Crystal, Symmetry, observed, Method, G [GPa], E-modulus [GPa]
Y2CoMnO6, P21/c, -, r2SCAN, 84, 220
ullmannite-type IrSbSe, "P2₁3, no. 198", -, r²SCAN+rVV10, 92, 229
Hf6N5, C2/m, -, r2SCAN, 142, 359
Ru₂VIn, "P4/mmm, no. 123", -, r2SCAN, 92, 241
Ti₃PdZn₂, "P4mm, no. 99", -, r2SCAN, 61, 160
Cd24Zn7RuO32, Cm, -, r2SCAN, 20, 57
Ga3AsTeSe2, Cm, -, r²SCAN+rVV10, 28, 69
Hf₃Cu₄, "I4/mmm, no. 139", -, r2SCAN, 60, 157
RhPd₅, "P3̄m1, no. 164", -, r²SCAN+rVV10, 71, 190
Cs₂Ag₂TiTe₄, "C222, no. 21", -, r²SCAN+rVV10, 12, 32
Cd₂ZnSe₃, "Imm2, no. 44", -, r2SCAN, 19, 51
Sr₂Rh₃Ga₉, "C2/c, no. 15", -, r2SCAN, 53, 136
Sr₂Ir₃O₈, "C2/m, no. 12", -, r2SCAN, 41, 111
Sr₇Au₃, "P6₃mc, no. 186", -, r2SCAN, 8, 21
Sr₂Rh₃Sn, "R3̄m, no. 166", -, r2SCAN, 43, 112
LaCo₂Ge₂, "I4/mmm, no. 139", -, r2SCAN, 65, 161
LiCaP, "Pnma, no. 62", -, r2SCAN, 40, 95
Tl₂SeS, "Fmmm, no. 69", -, r²SCAN+rVV10, 15, 39
Ni9O10, P-1, -, r²SCAN+U+rVV10, 100, 256
TiV₂, "I4/mmm, no. 139", -, r²SCAN+rVV10, 54, 140
Pd6BiSb, Pmma, -, r2SCAN, 25, 71
FeAl₃ (iron trialuminide), "P4₂/mnm, no. 136", FeAl3 (C2/m): Young's modulus 136 GPa, r2SCAN, 82, 201
MnP-type rhodium monoarsenide, -, -, r²SCAN+rVV10, 71, 189
Ba₄BiO₆, "R3̄c, no. 167", -, r2SCAN, 34, 89
Dy₄Cd, "I4/mmm, no. 139", -, PBEsol, 24, 61
Cd₁₂Zn₄TeSe₁₅, "R3m, no. 160", -, r²SCAN+rVV10, 17, 47
Ge₃TeSe₂, "C2/m, no. 12", -, r²SCAN+rVV10, 19, 47
fcc nickel, -, "shear modulus 78 GPa (approximate), Young's modulus 214 GPa (293 K)", r2SCAN, 110, 283
Ac₂O₃ (actinium(III) oxide), "P3̄m1, no. 164", -, r2SCAN, 40, 107
Cu2InTe3, Cc, -, r²SCAN+rVV10, 17, 46
Zr₈O₃N, "C2/m, no. 12", -, r2SCAN, 100, 251
KAg₄Te₃, "P4/mmm, no. 123", -, r2SCAN, 9, 25